DFT results

AlGa₄P₃As₂ in R3m, #160 (+3% biaxial strain in (10-10), no Poisson relaxation) was studied in GGA-PBEsol, where its minimum optical phonon frequency ω_min at the Γ point (imaginary modes negative) equals 46.87 1/cm.
Ag₂BaGeS₄ in I222, #23 was studied in r²SCAN, where its minimum optical phonon frequency ω_min at the Γ point (imaginary modes negative) equals 47.44 1/cm, its κ_l,avg (300 K) equals 0.625 W m-1 K-1 and its lattice thermal conductivity (κ_xx + κ_yy + κ_zz)/3 at 300 K with one isotope per element equals 0.628 W m-1 K-1.
the scandium indium nitride ScInN in R-3m, #166 was studied in SevenNet-0 (machine-learned potential), where its minimum optical phonon frequency ω_min at the Γ point (imaginary modes negative) equals 12.90 1/cm.
Within optPBE-vdW, the rubidium sodium osmium oxide RbNaOsO₄ in I-4, #82 is found to have a minimum optical phonon frequency ω_min at the Γ point (imaginary modes negative) of 85.51 1/cm.
Within HSE, θ-Ni₂Si in P6₃/mmc, #194 is found to have a minimum optical phonon frequency ω_min at the Γ point (imaginary modes negative) of 129.1 1/cm.
Within GGA-PBEsol, the Pd-Ni-Ga compound PdNi₂Ga in P4/mmm, #123 (lattice parameters set to PdNi₂Al values) is found to have a minimum optical phonon frequency ω_min at the Γ point (imaginary modes negative) of 126.2 1/cm.
Within PET-OMat-S (machine-learned potential), the Nb-Ru compound Nb₅Ru in P4/mmm, #123 (ε_[100] = +0.8%, uniaxial) is found to have a minimum optical phonon frequency ω_min at the Γ point (imaginary modes negative) of 73.48 1/cm.
Within HSE, the Hf-Ta-Pt compound Hf₂Ta₃Pt in R-3m, #166 is found to have a minimum optical phonon frequency ω_min at the Γ point (imaginary modes negative) of 82.53 1/cm.
Within HSE, the Mg-Sc-Cu compound Mg₂ScCu₃ in P4/mmm, #123 is found to have a minimum optical phonon frequency ω_min at the Γ point (imaginary modes negative) of 93.46 1/cm.
Within HSE, the Ti-Rh-Li compound TiRh₂Li in P4/mmm, #123 is found to have a minimum optical phonon frequency ω_min at the Γ point (imaginary modes negative) of 132.0 1/cm.
the tantalum carbide TaC in Cmcm, #63 was studied in HSE, where its minimum optical phonon frequency ω_min at the Γ point (imaginary modes negative) equals 149.4 1/cm.
Within r²SCAN, In4AlP4Sb in Imm2 (+1.5% uniaxial strain along [010], other dimensions held) is found to have a minimum optical phonon frequency ω_min at the Γ point (imaginary modes negative) of 40.30 1/cm.